HSE06 gives AlGa₂N₃ (P3m1) (ordered P3m1 structure with 33% unlike-atom pairs) (remark: doubtful: it includes the strain energy of another functional's geometry) an energy relative to the P3m1 order with 17% unlike pairs of 0.690 meV/atom.